DFT results

amorphous phase of In-Ga-Zn-O with 2:3:1 cation stoichiometry, O atom (bonded to 3 In and 1 Ga; 2.79 Å from the defect) at an O vacancy holding one H (charge -1; as H on metal; the missing O was bonded to 2 In, 1 Ga and 1 Zn; nearest metals In at 1.5 Å, In at 1.8 Å, In at 2.6 Å, In at 2.8 Å and Ga at 3.4 Å) by LAK on r2SCAN geometries (remark: such values missed their lab check; a learned potential made the glass; metals trap two of the electrons, and in HSE06 such forms are almost never as stable as charge +1) => C_Q(¹⁷O) -3.41 MHz
amorphous In-Ga oxide (In:Ga = 1:2), O atom (bonded to 3 Ga; 3.20 Å from the defect) at interstitial H (charge +1; as a hydroxyl; nearest metals Ga at 2.4 Å, Ga at 2.5 Å, In at 2.6 Å, In at 2.9 Å and In at 3.1 Å) by LAK on r2SCAN geometries (remark: such values missed their lab check; a learned potential made the glass) => C_Q(¹⁷O) 5.96 MHz
low-density amorphous InGaZnO4 (4.75 g/cm³), O atom (bonded to 1 Ga and 2 Zn at 1.81 to 1.91 Å), defect-free quenched configuration #7 by r2SCAN with semicore states (remark: such values missed their lab check; a learned potential made the glass) => C_Q(¹⁷O) 5.60 MHz
amorphous GaZnO_x (Ga/Zn = 2/1), O atom (bonded to 1 Ga and 2 Zn; 3.83 Å from the defect) at interstitial H (charge -1; as a hydroxyl; nearest metals Ga at 2.4 Å, Zn at 2.4 Å, Ga at 2.7 Å, Ga at 2.9 Å and Ga at 2.9 Å) by DFT-r2SCAN (remark: such values missed their lab check; a learned potential made the glass; metals trap two of the electrons, and in HSE06 such forms are almost never as stable as charge +1; includes a lasting rearrangement of the glass) => C_Q(¹⁷O) -4.37 MHz, η (EFG) 0.89
amorphous phase of In-Ga-Zn-O with 10:1:1 cation stoichiometry, O atom (bonded to 3 In; 3.30 Å from the defect) at an O vacancy holding two H (charge 0; as two H on metals; the missing O was bonded to 3 In and 1 Zn; nearest metals In at 2.1 Å, In at 2.2 Å, Zn at 2.3 Å, In at 3.1 Å and In at 3.2 Å) by LAK on r2SCAN geometries (remark: such values missed their lab check; a learned potential made the glass) => C_Q(¹⁷O) -2.82 MHz
amorphous InZnO_x (In/Zn = 1/3), O atom (bonded to 1 In and 3 Zn at 1.98 to 2.18 Å), defect-free quenched configuration #1 by HSE06 on r2SCAN geometries (remark: such values missed their lab check; a learned potential made the glass) => C_Q(¹⁷O) 2.33 MHz
amorphous In-Ga oxide (In:Ga = 1:1), O atom (bonded to 2 In and 1 Ga; 2.82 Å from the defect) at an O vacancy (charge 0; the missing O was bonded to 3 Ga; nearest metals Ga at 1.5 Å, Ga at 1.7 Å, Ga at 2.5 Å, In at 3.0 Å and Ga at 3.3 Å) by HSE06 on r2SCAN geometries (remark: such values missed their lab check; a learned potential made the glass; the sign means little, as η is near 1) => C_Q(¹⁷O) -4.81 MHz
amorphous phase of In-Ga-Zn-O with 1:3:2 cation stoichiometry, O atom (bonded to 2 Ga and 2 Zn; 3.84 Å from the defect) at an O vacancy holding one H (charge +1; as H on metal; the missing O was bonded to 2 In, 1 Ga and 1 Zn; nearest metals In at 2.1 Å, In at 2.2 Å, Ga at 2.2 Å, Zn at 2.6 Å and Zn at 3.6 Å) by HSE06 on r2SCAN geometries (remark: such values missed their lab check; a learned potential made the glass) => C_Q(¹⁷O) -3.02 MHz
amorphous phase of In-Ga-Zn-O with 4:2:3 cation stoichiometry, O atom (bonded to 1 In and 2 Zn; to 1 In and 3 Zn without the defect; 2.95 Å from the defect) at an O vacancy holding two H (charge +2; as one H on metal and a hydroxyl; the missing O was bonded to 3 In and 1 Zn; nearest metals In at 2.0 Å, Zn at 2.1 Å, In at 2.3 Å, In at 2.7 Å and Ga at 3.1 Å) by HSE06 on r2SCAN geometries (remark: such values missed their lab check; a learned potential made the glass) => C_Q(¹⁷O) 4.16 MHz
amorphous phase of In-Ga-Zn-O with 5:1:6 cation stoichiometry, O atom (bonded to 4 In; 3.40 Å from the defect) at an O vacancy holding one H (charge -1; as H on metal; the missing O was bonded to 4 In; nearest metals In at 1.7 Å, In at 2.2 Å, In at 2.3 Å, In at 2.6 Å and In at 3.7 Å) by HSE06 on r2SCAN geometries (remark: such values missed their lab check; a learned potential made the glass; it may ionize in a larger cell; metals trap two of the electrons, and in HSE06 such forms are almost never as stable as charge +1) => C_Q(¹⁷O) -1.51 MHz
amorphous phase of In-Ga-Zn-O with 5:1:3 cation stoichiometry, O atom (bonded to 1 In and 3 Zn; to 2 In and 2 Zn without the defect; 3.39 Å from the defect) at interstitial H (charge -1; as a hydroxyl; nearest metals Zn at 2.4 Å, Zn at 2.5 Å, In at 2.5 Å, In at 2.9 Å and In at 3.3 Å) by LAK on r2SCAN geometries (remark: such values missed their lab check; a learned potential made the glass; it may ionize in a larger cell; metals trap two of the electrons, and in HSE06 such forms are almost never as stable as charge +1; includes a lasting rearrangement of the glass) => C_Q(¹⁷O) -2.32 MHz
amorphous In2O3, O atom (bonded to 4 In; 3.58 Å from the defect) at interstitial H (charge -1; as a hydroxyl; nearest metals In at 2.9 Å, In at 2.9 Å, In at 2.9 Å, In at 3.0 Å and In at 3.0 Å) by LAK on r2SCAN geometries (remark: such values missed their lab check; a learned potential made the glass; it may ionize in a larger cell; metals trap two of the electrons, and in HSE06 such forms are almost never as stable as charge +1; includes a lasting rearrangement of the glass) => C_Q(¹⁷O) 1.77 MHz
amorphous Ga2O3, O atom (bonded to 3 Ga at 1.85 to 2.01 Å) (the lower in coupling of 2 such), defect-free quenched configuration #4 by LAK on r2SCAN geometries (remark: such values missed their lab check; a learned potential made the glass) => C_Q(¹⁷O) -2.93 MHz
amorphous phase of In-Ga-Zn-O with 2:1:1 cation stoichiometry, O atom (bonded to 3 In and 1 Zn at 1.97 to 2.27 Å), defect-free quenched configuration #5 by DFT-r2SCAN (remark: such values missed their lab check; a learned potential made the glass) => C_Q(¹⁷O) -2.33 MHz, η (EFG) 0.46
amorphous phase of In-Ga-Zn-O with 3:1:2 cation stoichiometry, O atom (bonded to 3 In and 1 Zn; 3.34 Å from the defect) at an O vacancy holding one H (charge +1; as H on metal; the missing O was bonded to 4 In; nearest metals In at 2.1 Å, In at 2.3 Å, In at 2.3 Å, In at 2.5 Å and Ga at 3.5 Å) by LAK on r2SCAN geometries (remark: such values missed their lab check; a learned potential made the glass) => C_Q(¹⁷O) -1.77 MHz
amorphous In-Ga-Zn oxide (In:Ga:Zn = 4:1:1), O atom (bonded to 2 In and 1 Ga; to 3 In and 1 Ga without the defect; 2.10 Å from the defect) at an O vacancy (charge 0; the missing O was bonded to 2 In, 1 Ga and 1 Zn; nearest metals Ga at 1.3 Å, In at 2.0 Å, In at 2.4 Å, Zn at 2.5 Å and In at 3.5 Å) by LAK on r2SCAN geometries (remark: such values missed their lab check; a learned potential made the glass) => C_Q(¹⁷O) 4.62 MHz